Relaxed structures from a DFT study of W on Zr's site in HfZrO4 (P-1)

They can include metastable forms and reference structures, such as a clean host or a free molecule. Learned potentials proposed many of the starting structures, and made any amorphous part.

A periodic cell (Hf12O48WZr11, charge -4), relaxed in r2SCAN with forces of up to 0.24 eV/Å left:
72
Lattice="-6.0065 5.1987 -5.2178 -6.0416 -5.2094 -5.2139 -3.3502 0.0228 10.493" pbc="T T T"
W -10.263 0.253 -7.357
O -8.559 -0.908 -6.956
Hf -7.376 -2.391 -6.322
Hf -7.49 2.739 -6.313
O -9.179 1.651 -5.971
O -10.971 -1.276 -5.273
O -6.319 -3.943 -5.206
O -6.267 1.206 -5.098
O -11.549 1.419 -4.894
O -8.11 -1.778 -4.387
O -8.08 3.381 -4.427
Hf -9.832 -2.819 -4.124
Hf -9.79 2.307 -4.126
Zr -6.906 -0.282 -3.678
Zr -12.038 -0.204 -3.704
Zr -6.674 5.01 -3.631
O -8.636 0.823 -3.362
O -10.469 -1.376 -2.698
O -5.281 -1.317 -2.705
O -5.149 3.662 -2.681
O -6.074 -3.681 -2.568
O -5.86 1.308 -2.477
O -10.925 1.298 -2.398
O -12.813 -0.932 -1.798
O -7.634 -0.922 -1.772
O -2.532 -0.885 -1.822
O -7.568 4.306 -1.799
Zr -14.535 0.202 -1.453
Zr -4.251 0.226 -1.515
Zr -9.349 0.198 -1.436
Hf -6.422 -2.415 -1.024
Hf -6.398 2.838 -1.043
O -3.063 1.737 -0.799
O -8.183 -3.495 -0.746
O -8.128 1.704 -0.749
O -10.038 -1.32 -0.122
O -4.89 -1.252 -0.082
O -5.37 1.276 0.133
O -10.456 1.304 0.167
O -12.376 -1.773 0.782
O -7.302 -1.656 0.798
O -7.256 3.513 0.81
Hf -8.984 -2.79 1.119
Hf -8.921 2.365 1.137
Zr -6.015 -0.252 1.536
Zr -11.393 -0.132 1.672
O -7.695 0.913 1.847
O -2.639 0.852 1.794
O -7.794 -4.283 1.88
O -12.413 1.638 2.082
O -4.445 -1.39 2.517
O -9.588 -1.35 2.54
O -9.606 3.854 2.49
O -10.116 -3.834 2.742
O -4.933 1.334 2.749
O -9.961 1.35 2.826
O -6.797 -0.988 3.355
Zr -8.49 0.177 3.739
Zr -3.292 0.223 3.674
Hf -5.559 -2.39 4.18
Hf -5.566 2.823 4.156
O -7.24 1.641 4.459
O -7.222 -3.576 4.55
O -3.98 -1.284 5.1
O -9.116 3.86 5.093
O -9.155 -1.298 5.158
O -4.468 1.268 5.344
O -6.402 -1.518 5.891
Hf -8.058 2.352 6.307
Hf -8.037 -2.871 6.395
Zr -5.148 -0.213 6.738
O -6.854 0.926 7.096

A periodic cell (Hf12O48WZr11, charge -3, atomic moments summing to 1 μB), relaxed in r2SCAN with forces of up to 0.37 eV/Å left:
72
Lattice="-6.0065 5.1987 -5.2178 -6.0416 -5.2094 -5.2139 -3.3502 0.0228 10.493" pbc="T T T"
W -10.162 0.212 -7.298
O -8.509 -0.912 -6.925
Hf -7.351 -2.409 -6.314
Hf -7.474 2.733 -6.336
O -9.157 1.625 -5.972
O -10.948 -1.252 -5.318
O -6.331 -3.945 -5.174
O -6.263 1.213 -5.1
O -11.541 1.425 -4.897
O -8.098 -1.784 -4.379
O -8.096 3.417 -4.444
Hf -9.839 -2.802 -4.14
Hf -9.813 2.309 -4.124
Zr -6.915 -0.274 -3.683
Zr -12.036 -0.197 -3.712
Zr -6.791 4.986 -3.708
O -8.632 0.844 -3.363
O -10.474 -1.367 -2.708
O -5.314 -1.355 -2.704
O -5.259 3.747 -2.711
O -5.973 -3.809 -2.472
O -5.841 1.333 -2.483
O -10.927 1.306 -2.402
O -12.811 -0.93 -1.799
O -7.641 -0.917 -1.775
O -2.537 -0.891 -1.823
O -7.608 4.294 -1.827
Zr -14.519 0.195 -1.458
Zr -4.251 0.227 -1.513
Zr -9.352 0.202 -1.437
Hf -6.435 -2.42 -1.033
Hf -6.415 2.849 -1.047
O -8.196 -3.489 -0.76
O -3.059 1.739 -0.81
O -8.131 1.707 -0.75
O -10.051 -1.31 -0.111
O -4.893 -1.255 -0.092
O -5.369 1.284 0.129
O -10.461 1.306 0.17
O -12.386 -1.758 0.795
O -7.295 -1.665 0.796
O -7.244 3.517 0.801
Hf -8.978 -2.792 1.118
Hf -8.914 2.365 1.132
Zr -6.017 -0.247 1.528
Zr -11.363 -0.142 1.674
O -2.626 0.86 1.779
O -7.79 -4.288 1.873
O -7.693 0.917 1.851
O -12.426 1.625 2.1
O -9.573 -1.351 2.54
O -4.445 -1.385 2.511
O -9.605 3.842 2.499
O -4.92 1.342 2.744
O -10.102 -3.845 2.753
O -9.962 1.341 2.819
O -6.783 -0.97 3.367
Zr -8.478 0.178 3.745
Zr -3.311 0.223 3.686
Hf -5.561 -2.388 4.181
Hf -5.564 2.824 4.157
O -7.24 -3.563 4.55
O -7.251 1.666 4.466
O -3.987 -1.277 5.105
O -9.149 3.869 5.106
O -9.136 -1.306 5.164
O -4.476 1.274 5.351
O -6.402 -1.542 5.91
Hf -8.051 2.357 6.315
Hf -8.036 -2.88 6.395
Zr -5.149 -0.215 6.741
O -6.86 0.92 7.088

A periodic cell (Hf12O48WZr11, charge -3, atomic moments summing to 0.9 μB), relaxed in r2SCAN with forces of up to 0.24 eV/Å left:
72
Lattice="-6.0065 5.1987 -5.2178 -6.0416 -5.2094 -5.2139 -3.3502 0.0228 10.493" pbc="T T T"
W -10.039 0.444 -7.296
O -8.44 -0.778 -6.884
Hf -7.335 -2.351 -6.322
Hf -7.39 2.796 -6.312
O -9.092 1.711 -5.984
O -6.337 -3.902 -5.178
O -10.952 -1.305 -5.22
O -6.234 1.271 -5.097
O -11.479 1.394 -4.955
O -8.065 -1.764 -4.36
O -8.084 3.443 -4.406
Hf -9.83 -2.752 -4.139
Hf -9.809 2.346 -4.117
Zr -12.018 -0.184 -3.693
Zr -6.885 -0.227 -3.678
O -8.613 0.869 -3.379
O -10.432 -1.323 -2.686
O -5.297 -1.322 -2.688
O -5.236 3.887 -2.725
O -5.929 -3.812 -2.556
O -5.79 1.414 -2.484
O -10.905 1.355 -2.427
O -2.483 -0.835 -1.78
O -7.595 4.337 -1.814
O -7.58 -0.858 -1.742
O -12.722 -0.819 -1.707
Zr -4.228 0.238 -1.513
Zr -9.323 0.222 -1.442
Zr -14.449 0.273 -1.419
Hf -6.394 -2.416 -1.054
Hf -11.556 -2.353 -1.022
Hf -6.382 2.901 -1.049
O -3.061 1.816 -0.858
O -8.16 -3.449 -0.789
O -8.127 1.762 -0.764
O -9.947 -1.309 -0.139
O -4.86 -1.25 -0.091
O -5.351 1.279 0.126
O -10.482 1.332 0.152
O -7.229 3.523 0.83
O -12.228 -1.871 0.931
O -7.21 -1.697 0.858
Hf -8.945 -2.762 1.134
O -13.359 0.489 1.065
Hf -8.91 2.408 1.114
Zr -6.001 -0.197 1.541
Zr -0.839 -0.194 1.486
Zr -11.359 -0.076 1.675
O -7.801 -4.335 1.821
O -7.715 0.917 1.827
O -2.631 0.853 1.754
O -4.427 -1.354 2.509
O -9.55 3.882 2.527
O -9.507 -1.326 2.56
O -10.095 -3.816 2.745
O -4.891 1.406 2.744
O -9.996 1.402 2.784
O -6.661 -0.747 3.503
Zr -8.469 0.246 3.746
Zr -3.299 0.261 3.699
Hf -5.546 -2.356 4.147
O -7.358 -3.243 4.258
O -7.279 1.811 4.436
O -3.965 -1.232 5.118
O -9.147 3.919 5.133
O -9.111 -1.233 5.189
O -4.442 1.286 5.347
O -6.245 -1.783 6.086
Hf -7.999 -2.81 6.335
Hf -7.994 2.428 6.346
Zr -5.093 -0.188 6.772
O -6.885 0.831 7.018

A periodic cell (Hf12O48WZr11, charge -4), relaxed in r2SCAN with forces of up to 0.21 eV/Å left:
72
Lattice="-6.0065 5.1987 -5.2178 -6.0416 -5.2094 -5.2139 -3.3502 0.0228 10.493" pbc="T T T"
W -10.067 0.485 -7.336
O -8.427 -0.735 -6.843
Hf -7.347 -2.326 -6.326
Hf -7.401 2.793 -6.301
O -9.078 1.719 -5.965
O -6.339 -3.898 -5.202
O -10.959 -1.319 -5.209
O -6.224 1.275 -5.086
O -11.473 1.379 -4.95
O -8.07 -1.775 -4.353
O -8.075 3.439 -4.394
Hf -9.828 -2.765 -4.136
Hf -9.79 2.341 -4.12
Zr -12.017 -0.19 -3.688
Zr -6.886 -0.235 -3.679
O -8.611 0.86 -3.365
O -10.429 -1.328 -2.682
O -5.296 -1.29 -2.693
O -5.224 3.851 -2.717
O -6.031 -3.781 -2.615
O -5.795 1.403 -2.479
O -10.902 1.346 -2.423
O -2.474 -0.824 -1.777
O -7.58 4.34 -1.801
O -7.574 -0.869 -1.737
O -12.72 -0.819 -1.704
Zr -4.226 0.234 -1.511
Zr -9.318 0.213 -1.433
Zr -14.451 0.285 -1.407
Hf -6.356 -2.438 -1.073
Hf -11.56 -2.354 -1.018
Hf -6.377 2.895 -1.049
O -3.072 1.825 -0.862
O -8.147 -3.462 -0.782
O -8.126 1.759 -0.761
O -9.94 -1.321 -0.142
O -4.846 -1.258 -0.091
O -5.354 1.267 0.128
O -10.485 1.337 0.152
O -7.231 3.514 0.838
O -12.237 -1.88 0.924
O -7.2 -1.705 0.859
O -13.393 0.496 1.023
Hf -8.94 -2.761 1.132
Hf -8.918 2.406 1.12
Zr -6.002 -0.208 1.542
Zr -0.795 -0.19 1.504
Zr -11.408 -0.074 1.698
O -2.653 0.833 1.749
O -7.799 -4.337 1.822
O -7.717 0.911 1.821
O -4.428 -1.361 2.512
O -9.546 3.893 2.522
O -9.504 -1.324 2.56
O -10.094 -3.804 2.734
O -4.899 1.406 2.747
O -9.991 1.415 2.79
O -6.661 -0.745 3.499
Zr -8.483 0.244 3.741
Zr -3.289 0.266 3.692
Hf -5.54 -2.358 4.147
O -7.35 -3.229 4.237
O -7.278 1.802 4.43
O -3.955 -1.229 5.116
O -9.135 3.916 5.129
O -9.113 -1.226 5.193
O -4.439 1.284 5.343
O -6.242 -1.764 6.076
Hf -7.998 -2.8 6.337
Hf -7.999 2.421 6.349
Zr -5.086 -0.183 6.772
O -6.88 0.833 7.022

A periodic cell (Hf24O96WZr23, charge -4), relaxed in r2SCAN with forces of up to 0.14 eV/Å left:
144
Lattice="4.2063 -10.4216 -5.2528 -4.2767 -10.3946 5.2606 -6.9153 -0.0147 -10.4522" pbc="T T T"
Zr -3.339 -10.589 -14.074
O -2.692 -8.864 -13.043
W -0.898 -10.156 -12.626
O -4.255 -11.297 -12.255
O -4.316 -6.12 -12.288
Hf -3.096 -12.794 -11.538
Hf -3.1 -7.605 -11.515
O -4.852 -13.918 -11.259
O -4.863 -8.677 -11.241
O -6.763 -16.884 -10.589
O -6.722 -11.698 -10.585
O -6.72 -6.51 -10.58
O -6.627 -1.325 -10.59
O -1.616 -11.712 -10.525
O -2.224 -9.009 -10.183
O -4.007 -17.118 -9.833
O -3.95 -12.121 -9.678
O -3.954 -6.882 -9.649
Hf -5.624 -13.219 -9.374
Hf -0.518 -8.107 -9.403
Hf -5.611 -8.045 -9.366
Hf -5.581 -2.867 -9.396
Hf -5.615 -18.471 -9.316
Zr -2.746 -15.838 -8.969
Zr -2.698 -10.627 -8.975
Zr -7.841 -15.859 -8.926
Zr -7.854 -10.63 -8.933
Zr -7.832 -5.461 -8.944
Zr -2.682 -5.445 -8.944
O -4.423 -14.649 -8.61
O 0.703 -9.559 -8.647
O -4.469 -9.544 -8.642
O -4.415 -4.348 -8.647
O -6.271 -11.755 -7.973
O -6.252 -6.58 -7.954
O -1.124 -6.584 -7.964
O -6.228 -16.878 -7.946
O -1.107 -11.766 -7.944
O -6.037 -1.543 -7.887
O -6.77 -14.243 -7.721
O -1.629 -14.243 -7.734
O -6.769 -9.066 -7.721
O -1.592 -9.09 -7.68
O -6.763 -3.923 -7.715
O -8.616 -6.173 -7.112
O -3.475 -16.484 -7.048
O -8.575 -11.299 -7.024
O -3.433 -11.303 -7.03
O 1.711 -11.299 -7.034
O -3.413 -6.102 -7.02
Zr -5.19 -15.368 -6.738
Zr -5.173 -10.197 -6.725
Zr -0.016 -10.201 -6.739
Zr -5.141 -4.985 -6.741
Hf -2.448 -18.098 -6.378
Hf -7.395 -12.782 -6.3
Hf -2.267 -12.799 -6.315
Hf -7.373 -7.582 -6.293
Hf -2.233 -7.607 -6.311
O 1.162 -8.666 -6.052
O -4.124 -19.154 -5.974
O -9.096 -13.923 -6.033
O -3.971 -13.872 -6.009
O -3.935 -8.7 -6.025
O -3.947 -3.483 -6.025
O -9.022 -8.747 -5.917
O -0.767 -16.936 -5.396
O -5.807 -11.716 -5.379
O -5.786 -6.489 -5.356
O -0.679 -6.487 -5.355
O -5.843 -16.859 -5.308
O -0.688 -11.704 -5.34
O -1.169 -14.36 -5.123
O -6.309 -14.332 -5.099
O -6.264 -9.096 -5.124
O -1.135 -9.145 -5.096
O -6.265 -3.931 -5.106
O -1.131 -3.942 -5.122
O -3.075 -17.375 -4.456
O 2.12 -6.926 -4.466
O -8.141 -12.199 -4.442
O 2.164 -12.202 -4.431
O -3.013 -12.148 -4.413
O -2.996 -6.956 -4.422
O -2.957 -1.773 -4.393
Hf 0.454 -13.224 -4.166
Hf -4.773 -13.18 -4.129
Hf -4.721 -8.051 -4.13
Hf 0.451 -8.054 -4.138
Hf -4.715 -2.772 -4.144
Zr -1.871 -15.863 -3.747
Zr -1.799 -10.648 -3.699
Zr -1.817 -5.43 -3.719
Zr -7.177 -10.532 -3.592
O 1.566 -14.762 -3.453
O -3.585 -14.73 -3.435
O -3.503 -9.534 -3.428
O 1.601 -9.539 -3.435
O -3.551 -4.347 -3.439
O -8.195 -8.749 -3.154
O -0.279 -16.98 -2.77
O -5.39 -6.562 -2.763
O -5.362 -11.759 -2.702
O -0.212 -11.788 -2.735
O -0.229 -6.578 -2.741
O -0.764 -19.465 -2.524
O -5.885 -14.252 -2.481
O -0.735 -14.274 -2.493
O -5.753 -9.058 -2.457
O -0.715 -9.072 -2.489
O -0.704 -3.856 -2.507
O -2.582 -16.494 -1.82
O -2.527 -11.31 -1.801
O -2.547 -6.101 -1.809
O -7.686 -11.288 -1.71
Zr 0.924 -10.187 -1.555
Zr -4.295 -15.386 -1.513
Zr 0.852 -15.395 -1.53
Zr -4.282 -10.215 -1.519
Zr -4.291 -5.004 -1.523
Zr 0.884 -4.998 -1.545
Hf -1.379 -18.007 -1.089
Hf -6.526 -12.758 -1.079
Hf -1.357 -12.807 -1.089
Hf -1.365 -7.608 -1.093
Hf -1.334 -2.374 -1.05
O -3.086 -13.879 -0.794
O -3.067 -8.707 -0.792
O -3.058 -3.483 -0.816
O -4.924 -11.696 -0.086
O -0.333 -19.503 0.036
O -0.278 -14.321 0.121
O -5.421 -9.15 0.128
O -0.273 -9.128 0.114
O -0.241 -3.953 0.095
O -2.133 -12.136 0.808
O -2.147 -6.933 0.764
Hf -3.853 -13.223 1.108
Hf -3.865 -8.022 1.07
Zr -6.062 -10.631 1.547
O -2.671 -14.728 1.804
O -2.654 -9.489 1.839
O -4.472 -11.753 2.523
Zr -3.38 -10.163 3.772

A periodic cell (Hf24O96WZr23, charge -3, atomic moments summing to 0.9 μB), relaxed in r2SCAN with forces of up to 0.22 eV/Å left:
144
Lattice="4.2063 -10.4216 -5.2528 -4.2767 -10.3946 5.2606 -6.9153 -0.0147 -10.4522" pbc="T T T"
Zr -3.552 -10.638 -14.173
O -2.612 -9.051 -13.024
O -4.323 -11.301 -12.273
O -4.32 -6.118 -12.247
Hf -3.11 -12.748 -11.524
Hf -3.097 -7.658 -11.54
O -4.887 -13.859 -11.264
O -4.878 -8.684 -11.264
O -6.742 -11.695 -10.567
O -6.723 -6.502 -10.559
O -6.709 -1.324 -10.551
O -6.762 -16.871 -10.547
O -1.632 -11.755 -10.463
O -2.174 -9.049 -10.222
O -3.968 -12.12 -9.653
O -3.925 -6.935 -9.651
Hf -5.62 -18.469 -9.369
Hf -5.633 -13.23 -9.366
Hf -0.522 -8.094 -9.379
Hf -5.608 -8.044 -9.363
Hf -5.569 -2.817 -9.345
Zr -2.73 -15.854 -8.95
Zr -2.694 -10.635 -8.954
Zr -7.857 -15.86 -8.898
Zr -7.866 -10.642 -8.914
Zr -2.704 -5.457 -8.941
Zr -7.829 -5.424 -8.914
O -4.472 -14.761 -8.67
O -4.458 -4.393 -8.66
O -4.471 -9.552 -8.648
O 0.69 -9.567 -8.647
O -6.286 -11.772 -7.964
O -1.133 -6.592 -7.956
O -6.284 -16.954 -7.913
O -1.107 -11.778 -7.912
O -6.255 -6.576 -7.947
O -6.163 -1.34 -7.921
O -6.768 -14.261 -7.698
O -1.652 -14.263 -7.731
O -6.769 -9.064 -7.716
O -1.605 -9.085 -7.681
O -6.721 -3.819 -7.708
W -4.991 -20.385 -7.301
O -3.457 -16.49 -7.017
O -3.432 -11.298 -7.017
O 1.707 -11.292 -7.009
O -3.421 -6.094 -7.002
O -8.5 -5.986 -6.966
O -8.541 -11.26 -6.939
Zr -5.193 -15.408 -6.727
Zr -5.183 -10.216 -6.727
Zr -0.026 -10.203 -6.728
Zr -5.151 -4.978 -6.725
Hf -2.366 -18.055 -6.325
Hf -7.385 -12.806 -6.266
Hf -2.281 -12.807 -6.304
Hf -7.384 -7.595 -6.319
Hf -2.256 -7.609 -6.299
O -9.199 -8.47 -6.204
O -4.057 -19.136 -5.982
O -9.135 -13.868 -6.006
O -3.985 -13.887 -6.029
O -3.969 -8.697 -6.016
O 1.144 -8.653 -6.05
O -3.967 -3.449 -6.04
O -0.748 -16.925 -5.354
O -5.776 -11.748 -5.406
O -5.843 -16.894 -5.31
O -0.701 -11.702 -5.319
O -5.798 -6.481 -5.334
O -0.692 -6.491 -5.342
O -6.307 -14.369 -5.095
O -1.184 -14.358 -5.109
O -6.315 -9.109 -5.11
O -1.157 -9.145 -5.087
O -6.284 -3.947 -5.096
O -1.145 -3.943 -5.107
O -3.067 -17.381 -4.416
O -3.019 -12.161 -4.401
O 2.106 -12.164 -4.421
O -8.096 -6.995 -4.388
O -3.007 -6.964 -4.403
O 2.113 -6.939 -4.436
O -2.949 -1.79 -4.36
O -8.046 -12.313 -4.314
O -9.18 -9.947 -4.185
Hf -4.784 -13.191 -4.12
Hf 0.393 -13.234 -4.143
Hf -4.744 -8.044 -4.129
Hf 0.415 -8.029 -4.138
Hf -4.723 -2.775 -4.131
Zr -1.874 -15.861 -3.713
Zr -1.826 -10.644 -3.686
Zr -1.827 -5.433 -3.7
Zr -7.177 -10.523 -3.581
O 1.564 -9.556 -3.454
O 1.55 -14.754 -3.444
O -3.591 -14.735 -3.422
O -3.536 -9.533 -3.414
O -3.561 -4.36 -3.424
O -0.268 -16.97 -2.732
O -5.335 -11.773 -2.692
O -0.241 -11.779 -2.72
O -5.372 -6.56 -2.728
O -0.238 -6.572 -2.724
O -0.768 -19.463 -2.499
O -5.899 -14.257 -2.47
O -0.752 -14.26 -2.487
O -0.727 -9.059 -2.476
O -5.818 -9.039 -2.474
O -0.719 -3.862 -2.486
O -2.585 -16.485 -1.793
O -2.541 -11.287 -1.767
O -2.542 -6.087 -1.768
O -7.612 -11.203 -1.636
Zr -4.311 -15.381 -1.502
Zr 0.848 -15.372 -1.503
Zr -4.304 -10.207 -1.508
Zr 0.87 -10.193 -1.524
Zr -4.286 -4.996 -1.505
Zr 0.884 -4.994 -1.51
Hf -1.386 -18 -1.078
Hf -6.516 -12.756 -1.058
Hf -1.382 -12.805 -1.068
Hf -1.372 -7.603 -1.064
Hf -1.342 -2.392 -1.066
O -3.104 -13.877 -0.779
O -3.085 -8.677 -0.778
O -3.075 -3.472 -0.793
O -4.92 -11.692 -0.061
O -0.395 -19.512 0.077
O -0.293 -14.322 0.133
O -5.414 -9.143 0.144
O -0.279 -9.133 0.129
O -0.251 -3.936 0.13
O -2.127 -12.171 0.85
O -2.114 -6.952 0.855
Hf -3.862 -13.225 1.132
Hf -3.846 -8.037 1.121
Zr -6.057 -10.631 1.571
O -2.685 -14.739 1.832
O -2.694 -9.577 1.809
O -4.472 -11.765 2.556
Zr -3.344 -10.146 3.823

A periodic cell (Hf24O96WZr23, charge -4), relaxed in r2SCAN with forces of up to 0.19 eV/Å left:
144
Lattice="4.2063 -10.4216 -5.2528 -4.2767 -10.3946 5.2606 -6.9153 -0.0147 -10.4522" pbc="T T T"
Zr -3.509 -10.638 -14.158
O -2.712 -9.017 -13.084
O -4.307 -11.301 -12.266
O -4.312 -6.129 -12.251
Hf -3.057 -7.672 -11.559
Hf -3.1 -12.755 -11.527
O -4.884 -13.856 -11.27
O -4.863 -8.694 -11.263
O -6.771 -16.866 -10.551
O -6.74 -11.695 -10.573
O -6.717 -6.51 -10.561
O -6.698 -1.337 -10.562
O -1.628 -11.766 -10.459
O -2.169 -9.06 -10.219
O -3.963 -12.125 -9.653
O -3.912 -6.943 -9.656
Hf -5.623 -18.458 -9.367
Hf -5.63 -13.231 -9.37
Hf -0.507 -8.101 -9.386
Hf -5.595 -8.05 -9.371
Hf -5.57 -2.828 -9.347
Zr -2.731 -15.86 -8.951
Zr -2.688 -10.641 -8.959
Zr -7.854 -15.865 -8.896
Zr -7.862 -10.639 -8.919
Zr -2.697 -5.465 -8.946
Zr -7.822 -5.429 -8.912
O -4.465 -14.753 -8.669
O -4.453 -4.401 -8.663
O -4.464 -9.559 -8.643
O 0.691 -9.579 -8.644
O -6.283 -11.768 -7.972
O -6.251 -6.588 -7.951
O -1.127 -6.594 -7.957
O -6.273 -16.922 -7.918
O -1.103 -11.781 -7.914
O -6.157 -1.387 -7.919
O -6.766 -14.25 -7.701
O -1.646 -14.264 -7.729
O -6.765 -9.07 -7.721
O -1.604 -9.09 -7.681
O -6.724 -3.841 -7.707
W -5.022 -20.354 -7.344
O -3.449 -16.483 -7.014
O -3.428 -11.297 -7.019
O 1.711 -11.292 -7.01
O -3.419 -6.1 -7.005
O -8.496 -5.984 -6.969
O -8.537 -11.256 -6.941
Zr -5.19 -15.407 -6.729
Zr -5.186 -10.22 -6.722
Zr -0.025 -10.208 -6.728
Zr -5.149 -4.981 -6.728
Hf -2.38 -18.068 -6.323
Hf -7.385 -12.801 -6.266
Hf -2.281 -12.808 -6.304
Hf -7.38 -7.601 -6.325
Hf -2.254 -7.614 -6.302
O -9.195 -8.459 -6.229
O 1.137 -8.651 -6.059
O -4.052 -19.123 -5.968
O -9.129 -13.879 -6.014
O -3.979 -13.889 -6.026
O -3.967 -8.701 -6.015
O -3.968 -3.45 -6.04
O -0.742 -16.926 -5.352
O -5.765 -11.762 -5.414
O -5.823 -16.899 -5.309
O -0.701 -11.704 -5.32
O -5.789 -6.484 -5.337
O -0.694 -6.495 -5.344
O -6.305 -14.372 -5.096
O -1.18 -14.355 -5.11
O -6.322 -9.108 -5.119
O -1.158 -9.147 -5.088
O -6.283 -3.953 -5.095
O -1.14 -3.948 -5.108
O -3.055 -17.383 -4.404
O -3.02 -12.161 -4.399
O 2.113 -12.172 -4.427
O -8.095 -6.984 -4.401
O -3.007 -6.971 -4.403
O 2.111 -6.944 -4.441
O -8.053 -12.321 -4.322
O -2.942 -1.805 -4.347
O -9.223 -9.941 -4.225
Hf -4.79 -13.186 -4.12
Hf 0.406 -13.229 -4.147
Hf -4.752 -8.052 -4.129
Hf 0.422 -8.041 -4.137
Hf -4.722 -2.782 -4.13
Zr -1.872 -15.856 -3.713
Zr -1.827 -10.646 -3.685
Zr -1.825 -5.437 -3.703
O 1.55 -14.761 -3.451
Zr -7.241 -10.511 -3.549
O 1.544 -9.58 -3.465
O -3.591 -14.732 -3.424
O -3.538 -9.538 -3.417
O -3.562 -4.369 -3.427
O -0.262 -16.966 -2.729
O -5.333 -11.77 -2.688
O -0.243 -11.784 -2.721
O -5.368 -6.559 -2.733
O -0.237 -6.578 -2.727
O -0.772 -19.46 -2.511
O -5.899 -14.253 -2.472
O -0.748 -14.262 -2.489
O -0.732 -9.062 -2.476
O -5.819 -9.031 -2.474
O -0.715 -3.867 -2.485
O -2.582 -16.48 -1.793
O -2.543 -11.286 -1.767
O -2.538 -6.09 -1.767
O -7.601 -11.164 -1.589
Zr -4.315 -15.381 -1.506
Zr 0.851 -15.376 -1.506
Zr -4.321 -10.207 -1.513
Zr 0.883 -10.191 -1.534
Zr -4.286 -5.003 -1.503
Zr 0.895 -5.006 -1.513
Hf -1.387 -18.003 -1.08
Hf -1.381 -12.805 -1.071
Hf -6.526 -12.729 -1.062
Hf -1.372 -7.609 -1.065
Hf -1.339 -2.392 -1.063
O -3.103 -13.877 -0.78
O -3.085 -8.678 -0.779
O -3.076 -3.475 -0.799
O -4.908 -11.698 -0.054
O -0.401 -19.514 0.048
O -0.291 -14.322 0.13
O -5.405 -9.139 0.145
O -0.274 -9.134 0.123
O -0.248 -3.945 0.127
O -2.12 -12.175 0.85
O -2.108 -6.959 0.855
Hf -3.862 -13.227 1.133
Hf -3.846 -8.036 1.119
Zr -6.054 -10.632 1.565
O -2.684 -14.744 1.828
O -2.694 -9.58 1.805
O -4.471 -11.765 2.556
Zr -3.341 -10.14 3.828
